With TM, we obtain for Co3Ga3HfNi3Zr2 (Imm2, No. 44) (remark: doubtful: it includes the strain energy of another functional's geometry) a formation energy of -0.53 eV per atom.
With HISS, we obtain for Al3LaPd4 (R-3m, No. 166) a bulk modulus of 113 GPa.
Calculations on AgGaHg2Te4 (I-42m, No. 121) ((001) plane strained biaxially by +2.4%) with DFT-PBEsol yield a lowest optical phonon at the zone centre (negative if imaginary) of 25.47 cm⁻¹.
With HSE06+D3(BJ), we obtain for Pt3Se4Te2 (P3m1) (at 0.5 GPa) a volume of 20.1 Å³ per atom.
With DFT-PBEsol, we obtain for BeGaAlSe4 (I-4) (+0.8% biaxial strain in the (001) plane) an energy relative to the unstrained cell of 0.646 meV/atom and a mean in-plane stress, positive in tension of 0.582 GPa.
Calculations on As2Ir2Zr (I4/mmm, No. 139) with DFT-r2SCAN (remark: without LO-TO splitting) yield a highest zone-center phonon frequency of 282 cm⁻¹.
With DFT-PBEsol, we obtain for I3PZn3 (Pm, No. 6) a hole mass (harmonic mean over directions) of 0.613 m_e, a shear modulus (Hill average) of 15.61 GPa, a Young's modulus (Hill average) of 39.66 GPa, a Poisson's ratio (Hill average) of 0.270 and a longitudinal speed of sound in a polycrystal of 3.154 km/s.
With PET-OMat-S (machine-learned potential), we obtain for Ag2BeGeSe4 (I-42m, No. 121) an elastic constant C44 of 30.65 GPa, a highest zone-centre vibration of the computed cell of 463.9 cm⁻¹, a Poisson's ratio (Hill average) of 0.308, a longitudinal speed of sound in a polycrystal of 3.954 km/s, a transverse speed of sound in a polycrystal of 2.081 km/s and an elastic Debye temperature of 241.1 K.
With DFT-PBEsol, we obtain for B2GeO3S3Zr (P1, No. 1) a volume of 17.2 Å³ per atom.
Calculations on cesium trifluoride (CsF3) (R-3m, No. 166) with DFT-HSE06 yield a formation energy of -1.37 eV per atom.
With DFT-PBEsol, we obtain for AuZrPO5 (C2/c) a formation energy of -2.19 eV per atom.
With DFT-PBEsol, we obtain for CuAu4Sn (C2/m) (remark: doubtful: the cell and its end members may not have kept one structure) an energy of mixing from Cu5Sn and Au5Sn in the C2/m structure of -18.54 meV/atom.
Calculations on Cd2GeSe4 (I-42m) with PET-MAD-S 1.6 (machine-learned potential) yield a formation energy of -0.57 eV per atom.
With DFT-HSE06, we obtain for CNi2 (Pnnm, No. 58) a lowest optical phonon at the zone centre (negative if imaginary) of 103.1 cm⁻¹.
With PET-OMat-S (machine-learned potential), we obtain for Ge4Pd3PtTi4 (P-43m, No. 215) a transverse speed of sound in a polycrystal of 2.671 km/s and an elastic Debye temperature of 341.8 K.
Calculations on Ga4Al2PSb5 (P3m1) with DFT-PBEsol (remark: without LO-TO splitting) yield a highest zone-center phonon frequency of 340 cm⁻¹.